Q: What does r²SCAN+rVV10 give for the reaction O-[C3H9Si]* + WF6 → O-WF5* + [C3H9Si]F at a full inhibitor layer of (dimethylamino)trimethylsilane (bound by SiMe3(NMe2) + H* → SiC3H9* + C2H7N; 2.8 per nm²), less one molecule per cell, on amorphous SiO$_{2}$ with 4.1 OH per 100 Å² of surface (1.45 nm² cell) (remark: one patch of a glass that a learned potential made; the slab has a lower form)?
A: The reacting Si–F bond distance at the saddle point is 1.96 Å, the reacting W–O bond distance at the saddle point is 2.06 Å, the reacting Si–O bond distance at the saddle point is 2.10 Å and the reacting W–F bond distance at the saddle point is 2.00 Å.